RuPSe (P21/c): calculated and measured properties

Density
- experiment: 7.14 g/cm³ (arsenopyrite type, 298 K, X-ray density)
- calculated, DFT (r2SCAN): 7.116 g/cm³
- calculated, hybrid DFT (HSE06): 7.303 g/cm³
- calculated, DFT (PBEsol): 7.21 g/cm³
- calculated, r²SCAN+rVV10: 7.1 g/cm³